Compound; Space group; System; measured; Theory; Remark; Result
SrSbBr; Fdd2, No. 43; (100) facet, 4.9 Å thick film; -; DFT (PBE); doubtful: it includes the strain energy of another functional's geometry; E_surf -0.16 J/m^2
rock salt sodium iodide; -; (110) facet, 6.8 Å thick film; NaI (Fm-3m): ionisation energy 7.26 eV (photoelectric threshold); DFT (PBEsol); -; E_vac − E_VBM 5.43 eV
rutile hafnium oxide; -; point defect N_O, 1 out of 16; -; r2SCAN meta-GGA; doubtful: it includes the strain energy of another functional's geometry; substitution energy 5.43 eV
hexagonal close-packed titanium; -; (0001) facet, 13.9 Å thick film; work function 4.45 eV (hcp, (0001) face); DFT-LDA; -; WF 4.57 eV
rhombohedral bismuth selenide; -; sheet, layer count 1; -; DFT-LDA; -; E_vac − E_VBM 5.95 eV
FeCo₃; P6̄m2, No. 187; (112̄0) facet, 7.4 Å thick film; -; DFT (PBEsol); -; computed VBM–CBM gap 0.00 eV
BaNa2S2; P-3m1; (11-20) surface, 13.6 Å film; -; HSE06@PBE; -; E_vac − E_VBM 5.11 eV
tetragonal tungsten disilicide; -; (001) facet, 15.7 Å thick film; -; DFT-LDA; doubtful: it includes the strain energy of another functional's geometry; E_surf 2.83 J/m^2
HfZr₂TiSi₈; Cm, No. 8; point defect Ti_Si⁰ (site 3 of 6), supercell of 24 atoms; -; DFT (PBE); -; "mean outward relaxation of the nearest neighbours around the defect 0.058 Å; largest host-atom relaxation distance 0.172 Å"
TiGeSi₂N₄O₂; P1, No. 1; -; -; DFT (PBE); -; ΔH_mix relative to GeSiN₂O (Cc) and TiSiN₂O (Cc) 9.092 meV per atom
MgZnSSe; P3m1; (11-20) surface, 4.0 Å film; -; HSE06@PBE; -; computed VBM–CBM gap 4.11 eV
VFeBr₆; R3, No. 146; -; -; rev-vdW-DF2; not the ground state; "a-axis lattice constant 6.370 Å; unit-cell parameter c 18.02 Å; crystallographic density Dx 4.612 g/cc; mean nearest-neighbour distance 2.515 Å; mean layer spacing 6.006 Å"